compound & symmetry & system & theory & density of states within about 0.4 eV of the Fermi level [states/eV per atom] \\
\hline
SrCa$_{7}$Ni$_{4}$ & P1, triclinic & +4.5% biaxial strain in the (100) plane, other dimensions held & r2SCAN+rVV10 & 0.826 \\